DFT results

r2SCAN+rVV10 run on bare a-Al2O3, etch step NF3(g) → 2 F (each on 1 Al) + NF (on 2 Al and 2 O), with the surface's Al-O formed, and Al-O parted (NF3 breaking its N-F bond), simulation cell of 1.11 nm² (remark: one patch of a glass that a learned potential made) finished: scissile F–N bond length in the transition structure = 1.61 Å